Calculated properties

crystal, system, theory, remark, result
a-SiO2 slab with 4.1 surface OH per nm², "reaction [C2H5O]* + MoOCl4 → Cl* + [C2H5O]MoOCl3 at a full inhibitor layer of ethanol (bound by EtOH + OH* → C2H5O* + H2O; 3.4 per nm²), less one molecule per cell,, 1.45 nm² cell", optB88-vdW//r2SCAN+rVV10, not checked against measurements; one patch of a glass that a learned potential made; the slab has a lower form, transition-state energy (relative to the separated reactants) 0.29 eV; activation barrier (from the adsorbed state) 1.37 eV; reaction energy (from the separated reactants to the adsorbed products) -0.54 eV; reaction energy (from the separated reactants to the separated products) 0.15 eV
clean Ru(0001) surface, "reaction [C4H9S]* + Ru(dmpd)2 → dmpd* + [C4H9S]Ru(dmpd) (Ru(dmpd)2 = bis(2,4-dimethylpentadienyl)ruthenium) at a full inhibitor layer of butanethiol (bound by BuSH → C4H9S* + ½ H2; 5.7 per nm²), less one molecule per cell,, 1.57 nm² cell", optB88-vdW//r2SCAN+rVV10, "not checked against measurements; from a constrained structure, not a true saddle", transition-state energy (relative to the separated reactants) 5.53 eV; activation barrier (from the adsorbed state) 6.40 eV